Formula & Case & Functional & Remark & Thermochemical threshold at 0 K [eV] \\
\hline
reaction AlH$_{3}$(OH$_{2}$)(g) + e⁻ → AlH$_{2}$(OH$_{2}$)⁻(g, weakly bound fragment complex) + H(g) & - & ωB97M-V//ωB97X-D3(BJ) & not checked against measurements & 2.80 \\
the gas-phase dissociative ionization e⁻ + MoOCl(OH) → MoO(OH)⁺ + Cl + 2 e⁻ & - & ωB97M-V//ωB97X-D3(BJ) & not checked against measurements & 12.21 \\
gas-phase ion-pair formation e⁻ + HNEt2 → CH3CH2NHCH2⁺ + CH3⁻ + e⁻ & parent molecule: diethylamine & CCSD(T)//ωB97X-D3(BJ) & not checked against measurements & 9.08 \\
the gas-phase dissociative ionization e⁻ + n-Si4H10 → SiH3SiH2SiH2SiH2 + H⁺ + 2 e⁻ & parent molecule: tetrasilane & CCSD(T)//ωB97X-D3(BJ) & not checked against measurements & 17.36 \\
gas-phase dissociative ionization e⁻ + SiH(OEt)2 → Si(OEt)2 + H⁺ + 2 e⁻ & - & r2SCAN-D4//ωB97X-D3(BJ) & not checked against measurements & 15.53 \\
gas-phase dissociative ionization e⁻ + MgH(OEt) → Mg(OEt) + H⁺ + 2 e⁻ & - & CCSD(T)//ωB97X-D3(BJ) & not checked against measurements & 16.57 \\
gas-phase dissociative attachment (e + Ir(SiH$_{3}$)(CO) → SiH$_{3}$⁻ + Ir(CO)) & - & B2GP-PLYP-D3(BJ)//ωB97X-D3(BJ) & not checked against measurements; includes a large, rough spin-orbit shift & 1.78 \\
dissociation of an isolated YCl$_{2}$I molecule into YCl$_{2}$ and I⁻ upon capture of a free electron & - & B2GP-PLYP-D3(BJ)//ωB97X-D3(BJ) & not checked against measurements & 0.96 \\
the gas-phase dissociative ionization e⁻ + Sc(NH2) → Sc⁺ + NH2 + 2 e⁻ & - & CCSD(T)//ωB97X-D3(BJ) & not checked against measurements; spin-contaminated & 10.35 \\
electron-attachment-induced PH$_{3}$ loss from gas-phase W(CO)$_{4}$(PH$_{3}$) giving W(CO)$_{4}$⁻ & - & B2GP-PLYP-D3(BJ)//ωB97X-D3(BJ) & not checked against measurements & -0.19 \\
gas-phase ion-pair formation e⁻ + SnCl3(SMe) → SnCl3⁻ + SMe⁺ + e⁻ & - & r2SCAN-D4//ωB97X-D3(BJ) & not checked against measurements & 7.68 \\
polar dissociation of an isolated CdF$_{2}$ molecule to CdF⁺ and F⁻ by electron impact & - & ωB97M-V//ωB97X-D3(BJ) & not checked against measurements & 10.05 \\